First-principles data

## PtSiS (P213)
TASK results
computed difference between the minimum direct gap and the fundamental gap with the TASK functional: 0.27 eV

## Ga2Be2O5 (#46)
TASK results
computed difference between the minimum direct gap and the fundamental gap with the TASK functional: 0.03 eV

## 2H-MoSe2 (P63/mmc)
TASK results
computed difference between the minimum direct gap and the fundamental gap with the TASK functional: 0.39 eV

## lithium niobite (#194)
TASK results
computed difference between the minimum direct gap and the fundamental gap with the TASK functional: 0.00 eV

## Ge2SeCl2 (#160)
TASK results
computed difference between the minimum direct gap and the fundamental gap with the TASK functional: 0.00 eV

## GaScBa2O5 (#74)
TASK results
computed difference between the minimum direct gap and the fundamental gap with the TASK functional: 0.00 eV

## scandium(III) bromide (#193)
TASK results
computed difference between the minimum direct gap and the fundamental gap with the TASK functional: 0.00 eV

## β-indium sesquiselenide (#166)
TASK results
computed difference between the minimum direct gap and the fundamental gap with the TASK functional: 0.06 eV

## Zr2OS3 (#11)
TASK results
computed difference between the minimum direct gap and the fundamental gap with the TASK functional: 0.07 eV

## 2H-WS2 (P63/mmc)
TASK results
computed difference between the minimum direct gap and the fundamental gap with the TASK functional: 0.67 eV

## TiMg2S4 (#74)
TASK results
computed difference between the minimum direct gap and the fundamental gap with the TASK functional: 0.00 eV

## Be3ZnTe4 (#31)
TASK results
computed difference between the minimum direct gap and the fundamental gap with the TASK functional: 0.32 eV

## SnMg2Li6Se6 (#148)
TASK results
computed difference between the minimum direct gap and the fundamental gap with the TASK functional: 0.19 eV

## WAs2Te2 (#160)
TASK results
computed difference between the minimum direct gap and the fundamental gap with the TASK functional: 0.28 eV

## diyttrium trisulfide (#62)
TASK results
computed difference between the minimum direct gap and the fundamental gap with the TASK functional: 0.05 eV

## Sr3AgHBrF3 (Pmmn)
TASK results
computed difference between the minimum direct gap and the fundamental gap with the TASK functional: 0.44 eV

## AgGaSi2P4 (I-4)
TASK results
computed difference between the minimum direct gap and the fundamental gap with the TASK functional: 0.02 eV

## barium zinc oxysulfide (#186)
TASK results
computed difference between the minimum direct gap and the fundamental gap with the TASK functional: 0.00 eV

## AlIn4Li2As3Se4 (#5)
TASK results
computed difference between the minimum direct gap and the fundamental gap with the TASK functional: 0.00 eV

## TaO5As (#19)
TASK results
computed difference between the minimum direct gap and the fundamental gap with the TASK functional: 0.03 eV

## In4O11N2 (#15)
TASK results
computed difference between the minimum direct gap and the fundamental gap with the TASK functional: 0.00 eV

## SnAlF5 (#13)
TASK results
computed difference between the minimum direct gap and the fundamental gap with the TASK functional: 0.03 eV

## TaTiBaRbO6 (#160)
TASK results
computed difference between the minimum direct gap and the fundamental gap with the TASK functional: 0.00 eV

## Rb4BeP2 (R-3m)
TASK results
computed difference between the minimum direct gap and the fundamental gap with the TASK functional: 0.15 eV

## TiGeO3 (#160)
TASK results
computed difference between the minimum direct gap and the fundamental gap with the TASK functional: 0.20 eV

## CaAg2Sc2V2SiO12 (I41/acd)
TASK results
computed difference between the minimum direct gap and the fundamental gap with the TASK functional: 0.07 eV

## TiHf2S6 (#12)
TASK results
computed difference between the minimum direct gap and the fundamental gap with the TASK functional: 0.09 eV

## In3Li2NaSe3S3 (#8)
TASK results
computed difference between the minimum direct gap and the fundamental gap with the TASK functional: 0.28 eV

## orthorhombic silver metaniobate (#57)
TASK results
computed difference between the minimum direct gap and the fundamental gap with the TASK functional: 0.03 eV

## BeCa2N2 (#139)
TASK results
computed difference between the minimum direct gap and the fundamental gap with the TASK functional: 0.04 eV

## (H3O)2TeCl6 (R-3)
TASK results
computed difference between the minimum direct gap and the fundamental gap with the TASK functional: 0.20 eV

## Hf2OS3 (#11)
TASK results
computed difference between the minimum direct gap and the fundamental gap with the TASK functional: 0.05 eV